CuPt-ordered GaAlAs2 (R3m) by HSE06@PBE → calculated lowest direct bandgap 1.573 eV
KLiTaNbO6 (R3) by DFT (PBEsol) (remark: doubtful: the cell and its end members may not have kept one structure) → mixing energy relative to KLiTa2O6 and KLiNb2O6 in the R3 structure 3.326 meV atom⁻¹
Ga4AlAs5 (Imm2, No. 44), neutral arsenic monovacancy (V(As)) (next to 1 Al and 3 Ga), 30-atom supercell, referenced to the pure elements by DFT-LDA (remark: doubtful: it includes the strain energy of another functional's geometry) → defect formation energy 3.66 eV
Bi2Sb2SeTe5, 2D form by DFT (r2SCAN) (remark: doubtful) → electron affinity (EA) 4.39 eV